Calculated properties

## Rh-Bi compound Rh₇Bi (space group No. 225)
DFT (r2SCAN) results
mean Bader charge (Rh): -0.11 e
mean Bader charge (Bi): 0.80 e

## BiCuTeO₆ (space group No. 13)
r2SCAN+U results
mean Bader charge (Bi): 2.33 e
mean Bader charge (Cu): 1.26 e
mean Bader charge (Te): 3.37 e
mean Bader charge (O): -1.16 e

## Pd-Pt-Zn compound Pd₄Pt₄Zn (space group No. 139)
DFT (r2SCAN) results
mean Bader charge (Pd): 0.03 e
mean Bader charge (Pt): -0.22 e
mean Bader charge (Zn): 0.76 e

## calcium nickel ruthenium boride (Ca₃Ni₆RuB₂) (space group No. 166)
DFT (r2SCAN) results
mean Bader charge (Ca): 1.28 e
mean Bader charge (Ni): -0.37 e
mean Bader charge (Ru): -0.98 e
mean Bader charge (B): -0.31 e

## lithium manganese titanium selenide (Li₃Mn₂TiSe₆) (space group No. 12)
DFT (r2SCAN) results
mean Bader charge (Li): 0.90 e
mean Bader charge (Mn): 1.21 e
mean Bader charge (Ti): 1.78 e
mean Bader charge (Se): -1.15 e

## Ba-Sr-Pt compound Ba₁₄SrPt (space group No. 38)
DFT (r2SCAN) results
mean Bader charge (Ba): 0.18 e
mean Bader charge (Sr): -0.40 e
mean Bader charge (Pt): -2.07 e

## Y3AsS6 (space group Cmc21)
DFT (r2SCAN) results
mean Bader charge (Y): 2.05 e
mean Bader charge (As): 0.91 e
mean Bader charge (S): -1.18 e

## scandium rhodium silicide (Sc₃Rh₂Si₂) (space group No. 57)
DFT (r2SCAN) results
mean Bader charge (Sc): 1.57 e
mean Bader charge (Rh): -1.71 e
mean Bader charge (Si): -0.64 e

## Pd-Au-Zn compound Pd₅Au₂Zn₂ (space group No. 12)
DFT (r2SCAN) results
mean Bader charge (Pd): -0.13 e
mean Bader charge (Au): -0.29 e
mean Bader charge (Zn): 0.61 e

## B2 ScMg
DFT (r2SCAN) results
mean Bader charge (Sc): 0.91 e
mean Bader charge (Mg): -0.91 e

## strontium tin telluride (SrSnTe₂) (space group No. 14)
r2SCAN+rVV10 results
mean Bader charge (Sr): 1.48 e
mean Bader charge (Sn): 0.68 e
mean Bader charge (Te): -1.08 e

## Mg2CrI6 (space group C2/m)
r2SCAN+U+rVV10 results
mean Bader charge (Mg): 1.68 e
mean Bader charge (Cr): 1.12 e
mean Bader charge (I): -0.74 e